First-principles data

[DFT-PBE] trigonal Hf3TiS8 (P-3m1), freestanding sheet, 3 monolayers: electron affinity (EA) = 5.7 eV
[HSE06@PBE] hexagonal InTe (P-6m2), freestanding sheet, 2 monolayers: electron affinity (EA) = 3.8 eV
[DFT (LDA)] trigonal SnGe3(11-20) surface (P3m1), H-passivated thin film, t = 6.3 Å: electron affinity (EA) = 3.2 eV
[PBEsol+D3(BJ)] wurtzite InP(11-20) surface, 8.4 Å thin film: electron affinity (EA) = 3.9 eV [lab value: InP (F-43m): electron affinity 4.35 eV]